First-principles data

When GaYMgS4 (Imma) is calculated with SCAN, the calculated maximum gap around the Fermi energy is 0.821 eV and the calculated HOMO-LUMO energy gap ΔEHL is 0.821 eV.